1. amorphous HfO2 slab terminated by 6.7 F per nm², MoO2Cl2 adsorbed on a full inhibitor layer of butanethiol (bound by BuSH + F* → C4H9S* + HF; 4.2 per nm²), 1.19 nm² cell: transition-state theory on HSE06-D3(BJ)//r2SCAN+rVV10 (remark: not checked against measurements; one patch of a glass that a learned potential made; the slab has a lower form; with estimated vibrations) Arrhenius activation energy of molecular desorption at 400 °C 1.11 eV, 250 °C rate constant for desorption as the intact molecule, as log10(k/s⁻¹) 7.3, 400 °C rate constant for desorption as the intact molecule, as log10(k/s⁻¹) 9.7, 550 °C rate constant for desorption as the intact molecule, as log10(k/s⁻¹) 11.2
2. a-SiO2 with a surface OH coverage of 4.1 per nm², reaction C4H11O2Si* + H2 → C4H12O2Si + H* at a full inhibitor layer of butyltrihydroxysilane (bound by Si(nBu)(OH)3 + H* → SiC4H11O2* + H2O; 2.8 per nm²), 1.45 nm² cell: HSE06-D3(BJ)//r2SCAN+rVV10 (remark: r2SCAN+rVV10 missed its lab check on layers' densities and losses; one patch of a glass that a learned potential made; the slab has a lower form) energy barrier with respect to the adsorbed state 2.64 eV, saddle-point energy relative to the isolated reactants 2.54 eV, final-state energy with products adsorbed, relative to reactants at infinite separation 0.78 eV, E(separated products) − E(separated reactants) 2.19 eV, energy required to desorb the gaseous product 1.41 eV
3. Ru(0001) (clean surface), reaction HfCp2Me2 → C12H15Hf* + H* (by C-H scission; HfCp2Me2 = bis(cyclopentadienyl)dimethylhafnium) at a full inhibitor layer of bis(dimethylamino)dimethylsilane (bound by SiMe2(NMe2)2 → SiC6H17N2* + ½ H2; 1.9 per nm²), 1.57 nm² cell: r2SCAN+rVV10 (remark: an unconfirmed saddle; the inhibitors move aside, over an unknown barrier) interatomic distance between the reacting carbon and hydrogen atoms at the transition state 1.55 Å, interatomic distance between the reacting hydrogen and ruthenium atoms at the transition state 1.68 Å, interatomic distance between the reacting carbon and ruthenium atoms at the transition state 2.13 Å
4. W(110) (clean surface), reaction Ru(EtCp)2 → Ru(EtCp)* + EtCp* (Ru(EtCp)2 = bis(ethylcyclopentadienyl)ruthenium) at a full inhibitor layer of butanethiol (bound by BuSH → C4H9S* + ½ H2; 6.1 per nm²), 1.48 nm² cell: optB88-vdW//r2SCAN+rVV10 (remark: not checked against measurements; from a constrained structure, not a true saddle; the inhibitors move aside, over an unknown barrier) saddle-point energy relative to the isolated reactants 10.34 eV, energy barrier with respect to the adsorbed state 10.95 eV, shift of the transition-state energy by the inhibitor, inhibited less uninhibited surface, each at its best site 13.10 eV